First-principles data

formula  symmetry  case  functional  remark  workfunction [eV]  experiment
rutile-type WO₂ (100) surface  -  film thickness 15.0 Å  AM05  -  5.8  WO2 (P21/c): work function = 4.95 eV
TiMoN (100) surface  I4̄m2, tetragonal  film thickness 8.5 Å  DFT-LDA  -  4.1  -
LiYAlSi₂ (100) surface  Imm2, orthorhombic  film thickness 8.1 Å  GGA-PBE  -  3.8  -
TiZrNTe₂  R3m, rhombohedral  freestanding sheet, layer count 1  DFT-LDA  doubtful  4.6  -
NbCrAlC (112̄0) surface  P6̄m2, hexagonal  film thickness 4.5 Å  GGA-PBEsol  -  3.8  -
LiPd  -  film with its surfaces parallel to the (112̄0) planes, ≈10 Å thick, Li → Cd substitution at the outermost Li sites  DFT-LDA  -  4.6  -
ZrGe2  Cmcm  (001) surface, 9.4 Å film  GGA-PBEsol  -  4.3  -
NbSiAs (100) surface  P4/nmm, tetragonal  film thickness 7.0 Å  PBE+SOC  -  4.4  -
Co₂GaAl (110) surface  P4/mmm, tetragonal  film thickness 4.1 Å  DFT-LDA  -  4.9  -
TaWN₂ (100) surface  Imm2, orthorhombic  film thickness 4.4 Å  GGA-PBE  -  4.2  -
body-centered tetragonal In (001) surface  -  film thickness 11.6 Å  GGA-PBE  -  3.9  In (I4/mmm): work function = 4.02 eV
NiFe (110) surface  P4mm, tetragonal  film thickness 7.1 Å  GGA-PBE  -  4.5  -
Tl  Im-3m  (111) surface, 16.1 Å film  GGA-PBEsol  -  3.6  Tl (β, Im-3m): work function = 3.78 eV (polycrystal, 533 K, photoemission)
CoPd  P-3m1  (10-10) surface, 9.1 Å film  vdW-DF2  -  5.0  -
Ti2CN  R-3m  (11-20) surface, 9.0 Å film  GGA-PBEsol  -  3.7  -
clausthalite (PbSe)  -  (110)-oriented surface, film thickness 11.0 Å  GGA-PBEsol  -  4.5  -